Calculated properties

At the r²SCAN+rVV10 level, a surface N atom (bonded to 3 Si, and to Hf of the adsorbate; 1.5 Å below the adsorbate-free surface's top heavy atom) beside intact adsorbed Hf(OMe)4 on amorphous Si₃N₄ (NH₂: 4.3 nm⁻², NH: 4.3 nm⁻²) (surface concentration Γ = 0.86 nm⁻²) (remark: one small patch, and a learned potential made the glass; the surface is metastable, as it has a lower form) shows a length of the shortest nitrogen–silicon bond of 1.79 Å, a d_max(N–Si) of 1.85 Å and a r(N_surf–Hf_ads) of 2.24 Å.